DFT results

formula & case & method & remark & initial-state Ga 1s core-level shift (CLS) from the mean Ga binding energy in the defect-free film [eV] & initial-state gallium 1s core-electron binding energy minus that of the same atom without the defect [eV] \\
\hline
amorphous In-Ga oxide (In:Ga = 1:5) & Ga atom (bonded to 4 O; 2.99 Å from the defect) at an O vacancy (charge +2; the missing O was bonded to 3 Ga; nearest metals Ga at 2.1 Å, Ga at 2.4 Å, Ga at 3.0 Å, Ga at 3.1 Å and Ga at 3.6 Å) & r²SCAN & not checked against measurements; a learned potential made the glass; includes a lasting rearrangement of the glass; without the cell's charged background, about 0.2 eV higher per unit of positive charge; with the core hole its sign may differ & 0.86 & 0.38 \\
non-crystalline In-Ga oxide of metal composition In:Ga = 1:2 & Ga atom (neighbours O at 1.84, 1.86, 2.08 and 2.18 Å; H at 1.54 Å; nearest metal Ga at 3.08 Å; 1.54 Å from the defect) at an O vacancy with two H 3.5 and 4.1 Å away (charge 0; as two H on metals; the missing O was bonded to 1 In and 2 Ga; the metals nearest to the vacant site are Ga at 2.0 Å, In at 2.0 Å, Ga at 2.3 Å, In at 3.0 Å and In at 3.5 Å) & r²SCAN & not checked against measurements; a learned potential made the glass; with the core hole its sign may differ & 0.02 & -0.16 \\